Relaxed structures from a DFT study of the ligand transfer F* + Hhfac → hfac* + HF, which hands hfac to a top La atom (originally bonded to 9 F) on LaF3(0001)

They can include metastable forms and reference structures, such as a clean host or a free molecule. Learned potentials proposed many of the starting structures, and made any amorphous part.

A slab (C5F87H2La27O2), relaxed in r2SCAN+rVV10 with the first 24 atoms held:
123
Lattice="12.3864 0 0 6.1932 10.727 0 0 0 27.5" pbc="T T F"
F 9.851 0.834 6.003
F 6.738 0.966 6.004
F 1.99 1.778 6.003
F 3.66 4.408 6.004
F 12.938 4.535 6
F 8.18 5.353 6.004
F 9.845 7.982 6
F 6.738 8.114 6.003
F 14.376 8.937 6
F 10.323 3.577 6.57
F 16.513 7.152 6.57
F 10.322 10.725 6.57
F 0 0 7.025
F 6.193 3.575 7.03
F 12.386 7.151 7.018
La 8.314 2.275 7.205
La 4.007 2.389 7.205
La 12.455 2.486 7.204
La 14.505 5.848 7.205
La 10.198 5.968 7.205
La 6.259 6.062 7.205
La 8.312 9.424 7.204
La 16.392 9.543 7.204
La 12.455 9.638 7.205
F 8.257 0.002 8.027
F 2.065 3.574 8.028
F 8.256 7.15 8.028
F 2.289 0.914 8.413
F 5.838 1.132 8.41
F 10.452 1.528 8.412
F 8.486 4.487 8.412
F 12.033 4.712 8.404
F 4.257 5.106 8.407
F 14.672 8.067 8.406
F 5.837 8.287 8.41
F 10.453 8.676 8.405
F 8.071 2.182 9.612
F 12.654 2.33 9.613
F 4.053 2.649 9.603
F 14.266 5.758 9.603
F 6.459 5.894 9.604
F 10.243 6.221 9.604
F 8.074 9.327 9.601
F 12.653 9.478 9.609
F 16.426 9.798 9.609
F 4.125 0 10.347
F 10.323 3.575 10.344
F 4.133 7.153 10.34
La 2.102 1.201 10.847
La 6.174 1.151 10.835
La 10.305 1.23 10.85
La 12.37 4.723 10.838
La 4.113 4.802 10.834
La 8.299 4.771 10.84
La 6.179 8.305 10.838
La 14.498 8.349 10.834
La 10.3 8.377 10.831
F 6.199 3.572 11.031
F 12.388 7.152 11.025
F 6.194 10.725 11.017
F 8.257 0.003 11.27
F 2.072 3.58 11.267
F 8.261 7.151 11.254
F 14.71 6.139 12.049
F 8.492 9.707 12.049
F 4.161 2.086 12.052
F 12.118 2.503 12.082
F 8.521 2.577 12.072
F 10.343 5.652 12.055
F 5.931 6.085 12.054
F 16.554 9.23 12.064
F 12.107 9.657 12.063
F 12.634 4.961 13.232
F 10.298 0.882 13.265
F 1.802 1.323 13.269
F 6.457 1.346 13.263
F 4.177 4.474 13.254
F 8.023 4.937 13.28
F 10.278 8.05 13.259
F 6.46 8.455 13.272
F 14.198 8.498 13.261
F 4.131 0.009 13.673
F 10.361 3.565 13.723
F 16.502 7.15 13.676
La 14.512 6.035 14.443
La 8.367 9.579 14.448
La 4.168 2.279 14.456
La 8.381 2.439 14.476
La 12.308 2.409 14.535
La 10.311 5.848 14.455
La 6.077 6.024 14.461
La 16.498 9.412 14.475
La 12.284 9.609 14.468
F 2.084 3.588 14.822
F 6.215 3.588 14.894
F 8.247 7.147 14.934
F 12.365 7.185 14.881
F 6.192 10.692 14.887
F 14.442 10.722 14.916
F 2.573 0.878 15.675
F 5.68 0.895 15.682
F 10.314 1.743 15.682
F 8.824 4.447 15.699
F 11.954 4.564 15.652
F 4.072 5.365 15.671
F 5.63 8.018 15.694
F 14.947 8.036 15.689
F 10.32 8.962 15.679
H 2.56 2.29 17.015
O 13.171 2.544 17.17
O 3.415 2.758 17.234
F 5.5 4.277 17.678
C 13.151 3.601 17.81
C 3.161 3.889 17.848
F 10.773 3.455 17.937
C 14.308 4.373 18.134
F 11.658 5.407 18.292
C 11.821 4.082 18.433
C 4.415 4.559 18.399
F 4.271 5.878 18.482
H 14.213 5.294 18.69
F 4.623 4.084 19.643
F 11.883 3.827 19.759
